Calculations on tetragonal P42/nmc ZrO₂ with Sr and Ta substituting 6.25% and 12.5% of the cations, respectively (zero pressure, one Zr₂₆Ta₄Sr₂O₆₄ SQS) with HSE06 on r2SCAN+rVV10 geometries (remark: not checked against measurements; the tetragonal cell is distorted, and is tetragonal only on average) yield a calculated bandgap energy (counting any defect levels) of 5.4 eV.

Calculations on a bilayer of GaSe-type Ga2SSe (Se-Ga-Ga-S from the bottom) on PtSe2 in AbC AbbA stacking (atomic planes listed from the bottom, A/B/C for anions, layers strained to share one in-plane unit cell) with HSE06 on r2SCAN+rVV10 geometries (remark: not checked against measurements) yield a calculated bandgap energy of 1.9 eV.

With optB86b-vdW, we obtain for HfSSe stacked AbC BaC on a HfS₂ layer, its S side down and Se side up (S-Hf-Se) (atomic planes listed from the bottom, A/B/C for anions, layers strained to share one in-plane unit cell) (remark: not checked against measurements) a calculated bandgap energy of 0.5 eV.

With HSE06 on r2SCAN+rVV10 geometries, we obtain for ZrO₂:(Ca,Nb) in the polar Pca2₁ phase, on 6.25% and 12.5% of cation sites respectively (zero stress, single Zr₂₆Nb₄Ca₂O₆₄ SQS, homogeneous polarization switching via Pbcm, O ions crossing the cation planes) a calculated bandgap energy (at the transition state) of 4.3 eV.

Calculations on Mg-Mo co-doped wurtzite GaN with 6.25% Mg and 2.08% Mo on the cation sites (stress-free, single Ga₄₄Mg₃MoN₄₈ special quasirandom structure, collective polarization reversal through the hexagonal-BN-like intermediate) with HSE06 on r2SCAN+rVV10 geometries yield a calculated bandgap energy (at the transition state) of 1.9 eV.

Calculations on sphalerite-structure AlN:(Mg,V) with 8.33 at.% Mg and 4.17 at.% V relative to all cations (zero pressure, one Al₄₂Mg₄V₂N₄₈ SQS) with DFT (LDA) (remark: the same calculation in HSE06 missed its lab check) yield a calculated bandgap energy (counting any defect levels) of 0.6 eV.

Calculations on BeO with 8.33% cation-site Zn doping in the layered-hexagonal (h-BN-type) phase, layers held planar (zero pressure, one Be₄₄Zn₄O₄₈ SQS) with HSE06 on r2SCAN+rVV10 geometries (remark: this method missed its lab check) yield a calculated bandgap energy (counting any defect levels) of 7.1 eV.

With HSE06 on r2SCAN+rVV10 geometries, we obtain for HfO₂ (polar orthorhombic Pca2₁) doped with Gd on 6.25% of the cation sublattice and charge-balanced by vacancies on 1.56% of O sites ((001) epitaxial film, biaxial strain of -2%, alloy modelled by one Hf₃₀Gd₂O₆₃ SQS, spatially uniform switching by oxygen transit through the metal planes, via Pbcm) (remark: 4f levels left out) a calculated bandgap energy (at the transition state) of 4.6 eV.

Calculations on a CaTiO₃-based perovskite alloy with 6 Ba on the Ca sublattice and 6 Zr on the Ti sublattice per 8 formula units (one special quasirandom structure, stress-free, space group P1) with HSE06 on r2SCAN+rVV10 geometries (remark: not checked against measurements) yield a calculated bandgap energy of 4.5 eV.

With HSE06 on r2SCAN+rVV10 geometries, we obtain for polar orthorhombic (Pca21) Hf0.5Zr0.5O2 with Mg on 6.25% of the cation sites and W on 6.25% of the cation sites (stress-free, one quasi-random Hf14Zr14Mg2W2O64 cell, uniform polarization reversal through the tetragonal structure) (remark: the tetragonal structure is distorted) a calculated bandgap energy (at the transition state) of 4.2 eV.

With DFT (r2SCAN), we obtain for monoclinic (P21/c) HfO2 with Mg on 3.12% of the cation sites, compensating vacancies on 1.56% of the O sites and uncompensated vacancies on 1.56% of the O sites (stress-free, one quasi-random Hf31MgO62 cell) (remark: not checked against measurements) a calculated bandgap energy (counting any defect levels) of 2.3 eV.

With HSE06 on r2SCAN+rVV10 geometries, we obtain for Hf₀.₅Zr₀.₅O₂ (polar orthorhombic Pca2₁) doped with Lu on 6.25% of the cation sublattice and charge-balanced by vacancies on 1.56% of O sites ((111) film, biaxial strain ε = -2%, one Hf₁₅Zr₁₅Lu₂O₆₃ quasirandom cell, lowest-lying unconstrained +P to −P path found, 32 f.u.) a calculated bandgap energy (at the transition state) of 5.0 eV.

Calculations on HfO₂ (polar orthorhombic Pca2₁) doped with La on 6.25% of the cation sublattice and charge-balanced by vacancies on 1.56% of O sites (epitaxial constraint: polar phase (001), biaxial strain +3%, orientation of lowest energy for this phase, 1 SQS, Hf₃₀La₂O₆₃) with DFT (LDA) (remark: not checked against measurements) yield a calculated bandgap energy (counting any defect levels) of 3.5 eV.

Calculations on polar orthorhombic (Pca21) ZrO2 with La on 12.5% of the cation sites and W on 6.25% of the cation sites (stress-free, one quasi-random Zr26La4W2O64 cell) with r2SCAN+rVV10 (remark: not checked against measurements) yield a calculated bandgap energy (counting any defect levels) of 2.9 eV.

With HSE06 on r2SCAN+rVV10 geometries, we obtain for Mg-Mo co-doped wurtzite GaN with 25% Mg and 8.33% Mo on the cation sites (stress-free, single Ga₃₂Mg₁₂Mo₄N₄₈ special quasirandom structure, collective polarization reversal through the hexagonal-BN-like intermediate) (remark: an electronic state is unsure; a structure has almost no gap, so the k-mesh may be too coarse) a calculated bandgap energy (at the transition state) of 0.5 eV.

Calculations on ZrO₂ in the antipolar Pbca structure, dual-substituted on the cation sublattice with 6.25% Ca and 6.25% Mo (zero pressure, one Zr₂₈Ca₂Mo₂O₆₄ SQS) with DFT (LDA) (remark: not checked against measurements) yield a calculated bandgap energy (counting any defect levels) of 2.0 eV.